Task: estimate the PBE result for MnCoPdNi (space group Pmm2) (+2% biaxial strain in the (010) plane, other dimensions held).
Answer: density of states within about 0.2 eV of the Fermi level 0.779 states/eV per atom, mean Fermi velocity 2.841 10⁵ m/s, spin polarisation near the Fermi level -62.46 %, largest spin moment on one atom 3.719 μB and mean in-plane stress, positive in tension 5.681 GPa

Task: estimate the WC result for Fe (space group Fm3̄m, No. 225) (remark: doubtful).
Answer: density of states within about 0.2 eV of the Fermi level 1.652 states/eV per atom, mean Fermi velocity 3.682 10⁵ m/s, shear modulus (Hill average) 188.7 GPa, Young's modulus (Hill average) 471.3 GPa, elastic constant C11 465.3 GPa and elastic constant C12 236.5 GPa
In experiments on Fe (Im-3m), the shear modulus is 81.6 GPa (293 K). In experiments on Fe (α, Im-3m), the Young's modulus is 210 GPa (293 K).

Task: estimate the optB86b-vdW result for Si5Ge3Sn2 (space group R3m) (+2.4% uniaxial strain along [0001]).
Answer: density of states within about 0.2 eV of the Fermi level 0.057 states/eV per atom

Task: estimate the r2SCAN+rVV10 result for Co₂Al (space group P3̄m1, No. 164).
Answer: density of states within about 0.2 eV of the Fermi level 0.506 states/eV per atom, spin polarisation near the Fermi level -33.52 % and largest spin moment on one atom 2.238 μB